{"compound": "SrCr2C2", "space_group": "I4/mmm", "method": "DFT (r2SCAN)", "lowest zone-center optical phonon frequency (negative if imaginary) [1/cm]": 75.01}
{"compound": "ZrTeS4", "space_group": "P2/m", "system": "+5.4% shear strain between [100] and [010]", "method": "r2SCAN+D3(BJ)", "lowest zone-center optical phonon frequency (negative if imaginary) [1/cm]": 23.33}